Simulation summary

the SiHCl$_3$* → SiCl$_3$* + H* step on Si-terminated t-WSi$_2$(112) at a CO precoverage of 9.6 nm⁻² (in-plane cell area 1.24 nm²) was studied in rev-vdW-DF2 (remark: this method missed its lab check on clean surfaces' barriers; the layer has a lower arrangement that the search missed; the barrier may be far too high, as the path may not begin at the reactant's lowest pose; the saddle has no imaginary mode on a rigid slab; a structure isn't fully relaxed; the surface itself rearranges; counts from the reactant's rearranged layer; the top may be too high, as its layer is in a higher form than the reactant's; the search may have missed a lower arrangement of the layer; may include a further rebuilding of the surface; the layer is metastable; the saddle is mainly another motion than the bond's breaking), where its TS energy vs. gas-phase reactant equals 1.14 eV and its coverage-induced shift of the transition-state energy from its clean-surface value, both relative to the gas phase equals 1.08 eV.

the reaction Ru(EtCp)2* → Ru(cyclo[C(CH2CH3)CCHCHCH])(EtCp)* + H* on Ru(10-15) precovered with 5.9 O per nm² (in-plane cell area 1.69 nm²) was studied in r2SCAN+rVV10//rev-vdW-DF2 (remark: the same calculation in rev-vdW-DF2 missed its lab check on clean surfaces' barriers; the layer rearranges into a higher form than its reference, and a lower one may exist; the search may have missed a lower arrangement of the layer), where its TS energy vs. gas-phase reactant equals -1.56 eV.

Within optB88-vdW//rev-vdW-DF2, CH$_3$CH$_2$I* → CH$_3$CHI* + H* on Ir(111) precovered with 1.9 hfac nm⁻² (1.61 nm² cell, hfac: hexafluoroacetylacetonate) (remark: the same calculation in rev-vdW-DF2 missed its lab check on clean surfaces' barriers; any barrier to entering the layer is left out) is found to have a TS energy vs. gas-phase reactant of -0.49 eV.

the reaction NiCp(NO)* → Ni(Cp)* + NO* on Ni/Si-terminated NiSi(111) precovered with 2.6 N(CH3)2 per nm² (in-plane cell area 1.16 nm²) was studied in optB88-vdW//rev-vdW-DF2 (remark: the same calculation in rev-vdW-DF2 missed its lab check on clean surfaces' barriers; the layer rearranges into a higher form than its reference, and a lower one may exist), where its TS energy vs. gas-phase reactant equals -1.52 eV and its coverage-induced shift of the transition-state energy from its clean-surface value, both relative to the gas phase equals 1.05 eV.

Within RPBE//rev-vdW-DF2, the elementary step NH$_3$* → NH$_2$* + H* on F-covered Mo(321) with 10.8 preadsorbed F atoms per nm² (in-plane cell area 1.11 nm²) (remark: any barrier to entering the layer is left out) is found to have a TS energy vs. gas-phase reactant of 0.97 eV.

Within RPBE//rev-vdW-DF2, the reaction Rh(acac)(cod)* → Rh(cod)* + acac* on Rh(111) precovered with 5.1 O per nm² (1.57 nm² cell, acac: acetylacetonate, cod: 1,5-cyclooctadiene) (remark: DFT didn't follow the whole path) is found to have a TS energy vs. gas-phase reactant of 1.69 eV.

Within rev-vdW-DF2, the reaction AlH2(Cp)* → AlH(Cp)* + H* on Al-terminated NiAl(100) (remark: this method missed its lab check) is found to have a TS energy vs. gas-phase reactant of -2.77 eV.

Within RPBE//rev-vdW-DF2, the splitting of surface-bound SiH$_3$N(CH$_3$)$_2$ into adsorbed SiH$_2$N(CH$_3$)$_2$ and one hydrogen adatom on the silicon-terminated (112) face of tetragonal MoSi$_2$ precovered with 8.1 chlorine atoms per square nanometer (in-plane cell area 1.24 nm²) (remark: the layer has a lower arrangement that the search missed; the saddle has no imaginary mode on a rigid slab; the surface itself rearranges; may include a further rebuilding of the surface) is found to have a TS energy vs. gas-phase reactant of 2.33 eV.

Within RPBE//rev-vdW-DF2, the reaction Ti(N(CH3)2)2Cl2* → Ti(N(CH3)2)Cl2* + N(CH3)2* on Al-terminated Al3Ti(110) precovered with 7.1 CH3 per nm² (1.4 nm² cell) (remark: the layer has a lower arrangement that the search missed; the layer rearranges into a higher form than its reference, and a lower one may exist; the search may have missed a lower arrangement of the layer; the layer is metastable; only an estimate, as no saddle converged) is found to have a TS energy vs. gas-phase reactant of 5.60 eV.

Within RPBE//rev-vdW-DF2, the reaction SiH2I2* → SiHI2* + H* on Si-terminated C54-TiSi2(111) precovered with 10.3 Cl per nm² (1.36 nm² cell) (remark: the layer has a lower arrangement that the search missed; the surface itself rearranges; counts from the reactant's rearranged layer; may include a further rebuilding of the surface; the barrier may be too low, as DFT didn't follow the whole path) is found to have a TS energy vs. gas-phase reactant of 2.39 eV.

Within r2SCAN+rVV10//rev-vdW-DF2, Si$_3$H$_8$* → SiH$_3$SiH$_2$* + SiH$_3$* on Nb-precovered, Si-terminated NbSi$_2$(10$\bar{1}$2) (16.9 Nb/nm²) (in-plane cell area 1.53 nm²) (remark: the same calculation in rev-vdW-DF2 missed its lab check on clean surfaces' barriers; the surface itself rearranges; the layer rearranges into a lower form than its reference; the layer is metastable; only an estimate, as no saddle converged; a reactant or product has no intact minimum) is found to have a TS energy vs. gas-phase reactant of -2.77 eV.

Within rev-vdW-DF2, SiH$_2$I$_2$* → SiH$_2$I* + I* on Mo$_3$Si(110), Si-terminated, 3.0 CO nm⁻² precoverage (in-plane cell area 1.35 nm²) (remark: this method missed its lab check on clean surfaces' barriers) is found to have a TS energy vs. gas-phase reactant of -1.65 eV and a coverage-induced shift of the transition-state energy from its clean-surface value, both relative to the gas phase of 0.07 eV.